crystal & case & functional & remark & result \\
\hline
melt-quenched amorphous InGaZnO$_4$ (quench rate 3 K/ps) & Zn atom (bonded to 4 O; 3.09 Å from the defect) at interstitial H (charge -1; as H on metal; nearest metals Ga at 1.6 Å, Zn at 2.0 Å, Zn at 2.4 Å, Ga at 3.1 Å and Zn at 3.1 Å) & HSE06 on r2SCAN geometries & such values missed their lab check; a learned potential made the glass; usually not the lowest form at this charge & nuclear quadrupole coupling constant C_Q of ⁶⁷Zn 23.1 MHz \\
amorphous In-Zn oxide (In:Zn = 1:3) & Zn atom (bonded to 4 O; to 5 O without the defect; 2.69 Å from the defect) at interstitial H (charge -1; as a hydroxyl; nearest metals Zn at 2.2 Å, Zn at 2.3 Å, In at 2.5 Å, In at 2.6 Å and In at 2.6 Å) & r2SCAN & such values missed their lab check; a learned potential made the glass; it may ionize in a larger cell; metals trap two of the electrons, and in HSE06 such forms are almost never as stable as charge +1; includes a lasting rearrangement of the glass & nuclear quadrupole coupling constant C_Q of ⁶⁷Zn -10.0 MHz; electric field gradient asymmetry parameter 0.81 \\